Computed values

| crystal | space group | system | functional | remark | substitution energy E_sub [eV] |
|---|---|---|---|---|---|
| MoS2Se2W | Pmn2_1, No. 31 | vanadium-for-W substitution, 1 out of 4 | r²SCAN+rVV10 | - | -0.32 |
| L12 Pd3Ti | Pm-3m, No. 221 | Au_Ti defect, 1 out of 8 | optB88-vdW | doubtful: it includes the strain energy of another functional's geometry | 1.58 |
| 1T-PtSe2 | - | B_Pt defect, 1 out of 9 | PET-OMat-S (machine-learned potential) | doubtful: it includes the strain energy of another functional's geometry | 2.85 |
| Co5Sb5V4 | I-4, No. 82 | Zr_V defect, 1 out of 8 | DFT-PBEsol | - | -0.46 |
| Al2As7In5 | I-4m2, No. 119 | Hg_In defect (site 1 of 3), 1 out of 10 | DFT-PBEsol | - | 1.05 |
| AlB2-type B2Mo | - | Ga_Mo defect, 1 out of 8 | r²SCAN+SOC | - | 2.77 |
| Cu2ZnSnS4 | I-4 | Pt substituting for Zn, 1 in 4 | r²SCAN+rVV10 | - | 2.48 |
| kagome-staircase Ni3O8V2 | - | Cu_Ni defect (site 2 of 2), 1 out of 6 | r²SCAN+rVV10 | - | 1.33 |
| MgH4O2I2 | C2/m | S substituting for I, 1 in 6 | MACE-MPA-0 (machine-learned potential) | - | 0.98 |
| cubic N2Zn3 | - | Al_Zn defect, 1 out of 24 | DFT-PBEsol | doubtful | -1.78 |
| Ge4Nb3Ti3 | C2, No. 5 | Al_Ge defect (site 1 of 3), 1 out of 12 | DFT-PBEsol | - | 0.88 |
| Si4C | Imm2 | Bi substituting for Si (site 2 of 5), 1 in 40 | DFT (r2SCAN) | - | 3.32 |
| Hf2Rh4ScZn | R-3m, No. 166 | Cd_Zn defect, 1 out of 4 | hybrid DFT (HSE06) | - | 0.56 |
| Cd3Hg2Se5 | Cm, No. 8 | Mg_Cd defect (site 2 of 2), 1 out of 9 | SCAN+rVV10 | doubtful: it includes the strain energy of another functional's geometry | -1.48 |
| B1 CTi | - | S_C defect, 1 out of 27 | SevenNet-l3i5 (machine-learned potential) | - | -0.89 |
| Al9CuMoW | P312, No. 149 | Ga_Al defect (site 4 of 4), 1 out of 27 | hybrid DFT (HSE06) | - | 0.27 |